Computed values

Compound & Space group & Case & Functional & Remark & Result \\
\hline
rock-salt lanthanum antimonide & - & - & PBEsol & doubtful & density of states within about 0.2 eV of the Fermi level 0.153 states/eV per atom \\
In3Al3Sb3PAs2 & Cm & - & CHGNet 0.3.0 (machine-learned potential) & doubtful: it relaxed to a cell whose proportions differ from the given one's by over 8% & volume 28.4 Å³ per atom \\
LaScAl2O6 & R32 & - & LDA & - & hole mass (harmonic mean over directions) 0.989 m_e \\
PbB$_{2}$SnO$_{6}$ & R-3 & - & GW (G0W0@PBE) & - & calculated band gap 5.34 eV \\
LaIr2Si2 & P4/nmm & +2% uniaxial strain along [001], other dimensions held & PBEsol & - & mean distance to the nearest neighbour 2.596 Å; shortest distance from La to its first shell of neighbours 3.181 Å; longest distance from La to its first shell of neighbours 3.327 Å \\
HgMnSSe & Cm & +4.5% biaxial strain in the (001) plane & PBEsol & - & net moment 0.00 μB per atom \\
NbReS4 & P-6m2 & - & r2SCAN+D3(BJ) & - & density of states within about 0.2 eV of the Fermi level 0.671 states/eV per atom \\
Cd$_{3}$SeTe$_{2}$ & C2 & +1.5% biaxial strain in the (001) plane & PBEsol & - & lattice constant a 7.656 Å; lattice constant b 4.564 Å; lattice constant c 9.905 Å; density 6.443 g/cm³; mean distance to the nearest neighbour 2.760 Å; shortest distance from Te to its first shell of neighbours 2.821 Å \\
W$_{2}$MoS$_{4}$Se$_{2}$ & Cm & - & LDA & doubtful: it includes the strain energy of another functional's geometry & energy of formation -0.90 eV per atom \\
L10 ZnPt & P4/mmm & on the lattice of FePt & LDA & - & density of states within about 0.2 eV of the Fermi level 0.248 states/eV per atom; mean Fermi velocity 11.69 10⁵ m/s \\
TaNiAl$_{2}$ & I-4m2 & +3% uniaxial strain along [110] & LDA & - & lattice constant a 3.803 Å; lattice constant c 7.835 Å; density 8.607 g/cm³; mean distance to the nearest neighbour 2.653 Å; shortest distance from Ni to its first shell of neighbours 2.653 Å; longest distance from Ni to its first shell of neighbours 2.730 Å \\
Cu2HgSnS4 & I-42m & - & PBEsol & - & volume 20.9 Å³ per atom \\
FeIrNi$_{2}$ & P-3m1 & - & PBE & - & net moment 1.14 μB per atom \\
TaWCo$_{6}$ & P4/mmm & - & LDA & - & density of states within about 0.2 eV of the Fermi level 0.988 states/eV per atom \\
Ni$_{4}$SiGe$_{3}$ & Pm & +1% uniaxial strain along [001] & AM05 & - & calculated band gap 0.00 eV \\
SnSi$_{3}$C$_{2}$Ge$_{2}$ & P3m1 & - & PBE & - & density of states within about 0.2 eV of the Fermi level 0.183 states/eV per atom \\